Computed values

Q: What does r²SCAN molecular dynamics give for the recoil ejection of Cl from the surface of reconstructed clean monoclinic HfO2(001) in which each replaced O then gave way to 2 Cl, at 0.9 per nm² (single trajectory, topmost Cl bonded to 1 surface Hf atom and given 6.837 eV of kinetic energy along the outward normal, 1.06 nm² supercell, T = 0 K) (remark: the fragment may still share charge with the slab where its flight was stopped)?
A: The restoring force on Cl at 8.82 fs is 2.23 eV/Å, the restoring force on Cl at 18.62 fs is 2.30 eV/Å, the restoring force on Cl at 27.73 fs is 1.93 eV/Å, the restoring force on Cl at 39.95 fs is 1.47 eV/Å, the restoring force on Cl at 53.72 fs is 1.07 eV/Å and the restoring force on Cl at 69.08 fs is 0.74 eV/Å.

Task: estimate the r²SCAN molecular dynamics result for the recoil ejection of Cl from the surface of initially clean TiN(100) in which N is replaced by 3 Cl, 2.8 per square nanometre (single trajectory, Cl bonded to 3 Ti atoms of the slab and 1.02 Å lower than the highest atom, given 5.088 eV of kinetic energy along the outward normal, 0.71 nm² supercell, T = 0 K) (remark: the fragment may still share charge with the slab where its flight was stopped).
Answer: restoring force on Cl at 9.98 fs 1.73 eV/Å, restoring force on Cl at 21.4 fs 1.94 eV/Å, restoring force on Cl at 34.53 fs 1.60 eV/Å, restoring force on Cl at 47.16 fs 1.23 eV/Å, restoring force on Cl at 63.93 fs 0.78 eV/Å and restoring force on Cl at 83.58 fs 0.43 eV/Å